Computed values

tantalum hemicarbide (P-3m1, trigonal), Cl_i, a further low-energy position, kick-out configuration with Cl in place of C and host C off its regular sites, Cl neighboring 6 Ta and lying 0.01 Å off the closest ideal C site by r2SCAN meta-GGA -> minimum Cl-Ta distance 2.34 Å